Simulation summary

When the etch step (*O)3SiF + HF(g) + iPrOH(g) → (*O)2SiF2 + *OH + CH3(CH(CH3)(OH))(g) (HF breaking the Si-O back bond, with iPrOH as the proton's relay) on SiO2(101) surface in the α-cristobalite phase with a silanol number of 4.9 OH/nm² (single silanols) (1.63 nm² cell) is calculated with rev-vdW-DF2//r2SCAN+rVV10 (remark: not checked against measurements), the energy change on co-adsorbing the two unreacted molecules (negative means bound) is -1.38 eV, the reaction energy ΔEr (free reactants → free products) is 0.15 eV, the ΔEr for the most favorable site identified (isolated reactants → isolated products) is -0.35 eV and the energy of the adsorbed products relative to the separated reactants is -0.55 eV.
We ran HSE06-D3(BJ)//r2SCAN+rVV10 on the etch step (*Si)GeH2F + HF(g) + H2O(g) → *SiH + GeH2F2(g) + H2O(g) (HF breaking the last Ge-Si back bond, with H2O as the proton's relay) on Si(111) with a monolayer of H (one on each outermost Si atom) (1.15 nm² cell) (remark: not checked against measurements) and found that its energy change on co-adsorbing the two unreacted molecules (negative means bound) is -0.91 eV, its reaction energy ΔEr (free reactants → free products) is 0.03 eV, its energy of the adsorbed products relative to the separated reactants is -0.44 eV and its total desorption energy of the two gaseous products is 0.47 eV.
We ran HSE06-D3(BJ)//r2SCAN+rVV10 on the reaction N-Hf(NEtMe)3* + NH3 + NH3 → N-Hf(NH2)(NEtMe)2* + HNEtMe + NH3 (co-reactant's ligand exchange; following N-H* + Hf(NEtMe)4 → N-Hf(NEtMe)3* + HNEtMe; the grafted Hf is bonded to one NH and one NH2 of the surface) on β-Si3N4(0001) terminated with 6.0 NH2 and 6.0 NH groups per nm² (1.50 nm² cell) (remark: not checked against measurements) and found that its co-adsorption energy of the two molecules in the initial state, with negative values meaning binding is -0.89 eV, its net reaction energy including product desorption, from separated reactants to separated products is 0.23 eV, its energy of the separated products relative to the separated reactants, at the best site found is -0.13 eV, its reaction energy ΔE, separated reactants → adsorbed products (before desorption) is -0.46 eV and its total desorption energy of the two gaseous products is 0.69 eV.